| Crystal | System | Functional | Remark | Average Sr bond length [Å] | Shortest Sr bond length [Å] | CN_eff(Sr) | Maximum displacement d_max of Sr from its ideal site [Å] | Average Hf bond length [Å] | Shortest Hf bond length [Å] |
|---|---|---|---|---|---|---|---|---|---|
| perovskite (SrTiO3)_4 containing 1 substitutional Hf at Ti positions | (111) film at -2% biaxial strain, space group P1 | r²SCAN+rVV10 | not checked against measurements; for one orientation of the dopants | 2.701 | 2.512 | 10.5 | 0.10 | 2.042 | 2.033 |